Simulation summary

| formula | symmetry | theory | enthalpy of mixing ΔH_mix from the I4̄2m end members CuHg₂GaS₄ and CuHg₂GaTe₄ [meV/atom] |
|---|---|---|---|
| CuHg₂GaTe₃S | Cm, #8 | r2SCAN | 19.71 |